Simulation summary

Calculations on a (100)-oriented TiCuGeSi surface in P4/nmm, no. 129 (film thickness 9.0 Å) with r2SCAN yield a computed E_gap of 0.00 eV. Calculations on the (11-20) surface of Y3AuZn2 in P-3m1 (12.5 Å film) with r²SCAN+SOC yield a density of states within about 0.2 eV of the Fermi energy of 0.724 states/eV per atom.